Computed values

## a-InGaZnO$_4$ cooled at a rate of 270 × 10¹² K/s, Ga atom (bonded to 4 O; 3.96 Å from the defect) at an O vacancy (charge 0; the missing O was bonded to 1 In and 2 Zn; nearest metals Zn at 1.4 Å, In at 1.7 Å, Zn at 1.8 Å, In at 3.2 Å and Zn at 3.5 Å)
r2SCAN meta-GGA results
remark: not checked against measurements; a learned potential made the glass; the structure isn't a minimum in HSE06; with the core hole its sign may differ
initial-state Ga 1s core-level binding energy shift relative to the Ga average in the defect-free film: 0.20 eV
change in the atom's initial-state Ga 1s binding energy on introducing the defect: -0.03 eV